Simulation summary

1. direct conversion of solid Mo2Cl10 into Mo2Cl10 vapor, molecular crystal, SG P-1, 1 f.u./primitive cell: PBE0-D4//rev-vdW-DF2 (remark: the same calculation in rev-vdW-DF2 missed its lab check on differences between like compounds; the crystal has an imaginary mode; the crystal's electronic state is unsure) electronic sublimation energy (no vibrational corrections) 118.5 kJ/mol, heat of sublimation at 298 K 113.9 kJ/mol, change in D4 dispersion energy on sublimation (static, gas minus crystal) 149.2 kJ/mol
2. RuSi(110)/F/RuSi(110) sandwich (CsCl-type RuSi, 6.7 F atoms per nm²), from bottom to top, no twist between close-packed directions: r²SCAN (remark: an idealized interface; a lower structure may exist) average QTAIM (Bader) charge of the interlayer F atoms -0.89 e, nearest-neighbour F–Si spacing (minimum) 1.62 angstrom, nearest-neighbour F–Ru spacing (minimum) 2.30 angstrom
3. Ni (nickel) (Fm-3m), step kink (step edge ∥ [011]) on the (100) surface, Ni atom with coordination number 9 (cutoff 2.94 Å) on the unreconstructed (11 -2 1) vicinal surface, kink spacing 7.3 Å, terrace width 9.0 Å: GGA-PBEsol displacement u⊥ from the bulk lattice site (normal to the vicinal plane, positive outwards) 0.02 angstrom, mean bond strain with respect to the bulk crystal -0.3 %, mean energy of the filled d states (EF set to zero) -1.79 eV, atomic moment μat 0.7 μ_B
4. BO adsorbed on Mo(321): r2SCAN+rVV10//rev-vdW-DF2 (remark: the same calculation in rev-vdW-DF2 missed its lab check) E_form (ref. BH3(g), H2O(g), H2(g)) -3.33 eV